Calculated properties

pyrite-type CdSe2 (space group Pa-3) by WC => shear modulus (VRH average) 20.63 GPa, E_Hill 55.66 GPa, elastic stiffness constant C11 86.62 GPa, elastic stiffness constant C12 48.76 GPa, elastic stiffness constant C44 21.85 GPa
Cr3MnAs4 (space group P2/m) by MACE-MPA-0 (machine-learned potential) => shear modulus (VRH average) 52.32 GPa, E_Hill 128.4 GPa
Co2IrSi6 (space group P-3m1) by PET-OMat-S (machine-learned potential) => shear modulus (VRH average) 53.50 GPa, E_Hill 142.6 GPa, elastic stiffness constant C11 203.9 GPa, elastic stiffness constant C12 83.62 GPa, elastic stiffness constant C13 123.4 GPa, elastic stiffness constant C33 224.1 GPa
InGa7P5As3 (space group Cm) by MACE-MPA-0 (machine-learned potential) => shear modulus (VRH average) 39.51 GPa, E_Hill 100.8 GPa, Poisson's ratio (Voigt–Reuss–Hill average) 0.276, Vickers hardness predicted by an empirical model 5.966 GPa, isotropic aggregate VP 5.317 km s⁻¹, polycrystalline transverse sound velocity 2.957 km s⁻¹
Hg3ZnS2Se2 (space group P3m1) by Stillinger-Weber (force field) => shear modulus (VRH average) 23.96 GPa, E_Hill 64.03 GPa, elastic stiffness constant C11 98.77 GPa, elastic stiffness constant C12 51.26 GPa, elastic stiffness constant C13 45.29 GPa, elastic stiffness constant C33 104.6 GPa
A-lanthanum oxide by GGA-PBEsol => shear modulus (VRH average) 44.10 GPa, E_Hill 118.3 GPa, elastic stiffness constant C11 216.8 GPa, elastic stiffness constant C12 131.1 GPa, elastic stiffness constant C13 86.77 GPa
cubic ordered InSb0.75As0.25 (space group P-43m) by PET-MAD-S 1.6 (machine-learned potential) => shear modulus (VRH average) 20.48 GPa, E_Hill 53.48 GPa, elastic stiffness constant C11 63.06 GPa, elastic stiffness constant C12 37.13 GPa, elastic stiffness constant C44 27.83 GPa, Poisson's ratio (Voigt–Reuss–Hill average) 0.305
orthorhombic PbCaO2 (space group Pmma) by revPBE => shear modulus (VRH average) 30.18 GPa, E_Hill 78.90 GPa, Poisson's ratio (Voigt–Reuss–Hill average) 0.307, isotropic aggregate VP 3.987 km s⁻¹, polycrystalline transverse sound velocity 2.103 km s⁻¹